DFT results

Crystal	Case	Method	Remark	Result
(101) surface of α-cristobalite SiO2 with 4.9 Q³ silanols/nm²	band of the antisymmetric Si-O stretch of OH bonded to Si (one mode per cell) at the reacting site after the step Si-O-H* + HfCl4 → Si-O-HfCl3* + HCl (earlier: SiCl4 binds at O-H and loses Cl as HCl, then H2O replaces the grafted group's Cl with OH, releasing HCl (three times)), simulation cell of 1.6 nm²	r2SCAN+rVV10	not checked against measurements; the product may have lower forms	surface-normal component of the infrared intensity per cell 11 km/mol
adsorbate-free Si(100) with tilted dimers in a p(2×2) arrangement	band of the C-C stretch of CH3 bonded to C (mixed with the N-C stretch of CH2 bonded to C and N; N-C stretch of CH3 bonded to N; the 2nd highest in wavenumber of 3 such; one mode per cell) at the reacting site after the step Hf(NEtMe)4 → Hf(NEtMe)3* + NEtMe*, simulation cell of 1.2 nm²	GGA-PBEsol	not checked against measurements; the product may have lower forms; rough, from few k-points	IR band intensity per simulation cell (sum over both field directions parallel to the surface) 26 km/mol
β-phase Si3N4 (0001) surface with areal densities of 6.0 NH2/nm² and 6.0 NH/nm²	band of the bend of NH bonded to two Si (the lower in wavenumber of 2 such; one mode per cell) at the reacting site after the step N-H* + N-Hf(NH2)3* → (N)2Hf(NH2)2* + NH3 (earlier: HfCl4 binds at N-H and loses Cl as HCl, then NH3 replaces the grafted group's Cl with NH2, releasing HCl (three times)), simulation cell of 1.5 nm²	r2SCAN+rVV10	not checked against measurements; the product may have lower forms; less sure, as it couples to atoms that were held	surface-normal component of the infrared intensity per cell 4.5 km/mol
clean Ru(0001)	band of the symmetric Ru-O stretch of O bonded to three Ru (one mode per cell) at the reacting site after the step OMe* → O* + CH3* (earlier: OMe is adsorbed alone), simulation cell of 1.0 nm²	r2SCAN+rVV10	not checked against measurements; the product may have lower forms	surface-normal component of the infrared intensity per cell 3.3 km/mol